compound, system, method, remark, result
amorphous InGaZnO4, "In atom (bonded to 5 O at 2.08 to 2.21 Å), defect-free, quenched sample 7", r2SCAN with semicore states, "such values missed their lab check, which had only other elements; a learned potential made the glass", quadrupole coupling C_Q of ¹¹⁵In 322 MHz
amorphous indium gallium zinc oxide with an atomic ratio of In:Ga:Zn = 5:1:3, "In atom (bonded to 5 O; to 6 O without the defect; 2.68 Å from the defect) at an O vacancy (charge 0; the missing O was bonded to 2 In and 2 Zn; nearest metals Zn at 1.7 Å, Zn at 1.8 Å, In at 2.4 Å, In at 2.7 Å and Zn at 2.7 Å)", HSE06 on r2SCAN geometries, "such values missed their lab check, which had only other elements; a learned potential made the glass; the sign means little, as η is near 1", quadrupole coupling C_Q of ¹¹⁵In -228 MHz
In-Zn-O in the amorphous phase (In:Zn at. ratio 1:2), "In atom (bonded to 5 O at 2.06 to 2.23 Å), defect-free, quenched sample 2", r2SCAN with semicore states, "such values missed their lab check, which had only other elements; a learned potential made the glass", quadrupole coupling C_Q of ¹¹⁵In -127 MHz
amorphous indium gallium zinc oxide with an atomic ratio of In:Ga:Zn = 2:1:3, "In atom (bonded to 6 O; 3.00 Å from the defect) at an O vacancy holding two H (charge +2; as one H on metal and a hydroxyl; the missing O was bonded to 1 In and 2 Zn; nearest metals Zn at 1.9 Å, In at 2.2 Å, Zn at 2.4 Å, In at 3.1 Å and Zn at 3.6 Å)", r²SCAN, "such values missed their lab check, which had only other elements; a learned potential made the glass", quadrupole coupling C_Q of ¹¹⁵In -100 MHz; field-gradient asymmetry η 0.50
amorphous indium gallium zinc oxide with an atomic ratio of In:Ga:Zn = 3:1:2, "In atom (bonded to 5 O; 3.92 Å from the defect) at an O vacancy holding one H (charge +1; as H on metal; the missing O was bonded to 3 In; nearest metals In at 2.0 Å, In at 2.0 Å, In at 2.2 Å, Ga at 3.5 Å and Zn at 3.7 Å)", r²SCAN, "such values missed their lab check, which had only other elements; a learned potential made the glass", quadrupole coupling C_Q of ¹¹⁵In 206 MHz; field-gradient asymmetry η 0.11
amorphous indium gallium zinc oxide with an atomic ratio of In:Ga:Zn = 2:1:1, "In atom (bonded to 5 O; 3.91 Å from the defect) at an O vacancy (charge +2; the missing O was bonded to 1 In, 1 Ga and 1 Zn; nearest metals Ga at 2.1 Å, Zn at 2.1 Å, In at 2.3 Å, In at 3.7 Å and In at 3.8 Å)", r²SCAN, "such values missed their lab check, which had only other elements; a learned potential made the glass", quadrupole coupling C_Q of ¹¹⁵In -273 MHz; field-gradient asymmetry η 0.31
amorphous indium gallium zinc oxide with an atomic ratio of In:Ga:Zn = 2:1:2, "In atom (bonded to 5 O; to 6 O without the defect; 2.50 Å from the defect) at an O vacancy holding one H (charge +1; as H on metal; the missing O was bonded to 3 In and 1 Ga; nearest metals Ga at 1.9 Å, In at 2.2 Å, In at 2.4 Å, In at 2.5 Å and Ga at 3.4 Å)", r²SCAN, "such values missed their lab check, which had only other elements; a learned potential made the glass", quadrupole coupling C_Q of ¹¹⁵In -189 MHz; field-gradient asymmetry η 0.80
In-Zn-O in the amorphous phase (In:Zn at. ratio 1:3), "In atom (bonded to 5 O; to 6 O without the defect; 3.98 Å from the defect) at interstitial H (charge +1; as a hydroxyl; nearest metals Zn at 2.4 Å, Zn at 2.5 Å, Zn at 2.5 Å, Zn at 2.5 Å and In at 2.6 Å)", LAK on r2SCAN geometries, "such values missed their lab check, which had only other elements; a learned potential made the glass", quadrupole coupling C_Q of ¹¹⁵In 271 MHz
In-Zn-O in the amorphous phase (In:Zn at. ratio 2:1), "In atom (bonded to 6 O at 2.11 to 2.55 Å), defect-free, quenched sample 2", LAK on r2SCAN geometries, "such values missed their lab check, which had only other elements; a learned potential made the glass; the sign means little, as η is near 1", quadrupole coupling C_Q of ¹¹⁵In 205 MHz
amorphous indium gallium zinc oxide with an atomic ratio of In:Ga:Zn = 10:1:1, "In atom (bonded to 6 O; 3.73 Å from the defect) at an O vacancy holding one H (charge +1; as H on metal; the missing O was bonded to 4 In; nearest metals In at 2.1 Å, In at 2.2 Å, In at 2.3 Å, In at 2.6 Å and In at 3.5 Å)", LAK on r2SCAN geometries, "such values missed their lab check, which had only other elements; a learned potential made the glass", quadrupole coupling C_Q of ¹¹⁵In 152 MHz
amorphous indium gallium zinc oxide with an atomic ratio of In:Ga:Zn = 1:1:2, "In atom (bonded to 6 O at 2.06 to 2.49 Å), defect-free, quenched sample 2", r²SCAN, "such values missed their lab check, which had only other elements; a learned potential made the glass", quadrupole coupling C_Q of ¹¹⁵In 390 MHz; field-gradient asymmetry η 0.67
amorphous indium gallium zinc oxide with an atomic ratio of In:Ga:Zn = 1:1:4, "In atom (bonded to 5 O; 3.67 Å from the defect) at interstitial H (charge -1; as H on metal; nearest metals Zn at 1.7 Å, In at 1.8 Å, Zn at 2.6 Å, Ga at 3.2 Å and Zn at 3.2 Å)", LAK on r2SCAN geometries, "such values missed their lab check, which had only other elements; a learned potential made the glass; usually not the lowest form at this charge", quadrupole coupling C_Q of ¹¹⁵In -273 MHz
amorphous indium gallium zinc oxide with an atomic ratio of In:Ga:Zn = 5:1:6, "In atom (bonded to 5 O; to 4 O without the defect; 3.22 Å from the defect) at interstitial H (charge -1; as a hydroxyl; nearest metals Zn at 2.4 Å, Ga at 2.5 Å, Zn at 2.6 Å, In at 2.8 Å and In at 3.0 Å)", r²SCAN, "such values missed their lab check, which had only other elements; a learned potential made the glass; it may ionize in a larger cell; metals trap two of the electrons, and in HSE06 such forms are almost never as stable as charge +1", quadrupole coupling C_Q of ¹¹⁵In 199 MHz; field-gradient asymmetry η 0.43
amorphous indium gallium zinc oxide with an atomic ratio of In:Ga:Zn = 3:1:1, "In atom (bonded to 6 O at 2.09 to 2.41 Å), defect-free, quenched sample 2", r²SCAN, "such values missed their lab check, which had only other elements; a learned potential made the glass; the sign means little, as η is near 1", quadrupole coupling C_Q of ¹¹⁵In 181 MHz; field-gradient asymmetry η 0.90
am-In2O3, "In atom (bonded to 5 O; 3.75 Å from the defect) at an O vacancy holding one H (charge -1; as H on metal; the missing O was bonded to 3 In; nearest metals In at 1.8 Å, In at 1.9 Å, In at 2.2 Å, In at 3.5 Å and In at 3.5 Å)", LAK on r2SCAN geometries, "such values missed their lab check, which had only other elements; a learned potential made the glass; it may ionize in a larger cell; metals trap two of the electrons, and in HSE06 such forms are almost never as stable as charge +1", quadrupole coupling C_Q of ¹¹⁵In -374 MHz
amorphous indium gallium zinc oxide with an atomic ratio of In:Ga:Zn = 1:2:1, "In atom (bonded to 5 O at 2.10 to 2.22 Å), defect-free, quenched sample 2", r²SCAN, "such values missed their lab check, which had only other elements; a learned potential made the glass", quadrupole coupling C_Q of ¹¹⁵In -189 MHz; field-gradient asymmetry η 0.52